DFT results

HISS gives AuY2(001) surface (Pnma, #62) (13.3 Å film) a density of states N(E) averaged over approximately E_F ± 0.2 eV of 0.681 states/eV per atom.